1. willemite (Zn2SiO4), Sb_Zn (site 2 of 2), on 1 of 12 sublattice sites: r2SCAN+rVV10 (remark: doubtful: differences from other cells or methods may come from unequal k-meshes, smearings or other settings) maximum spin magnetic moment on a single atom 0.154 μ_B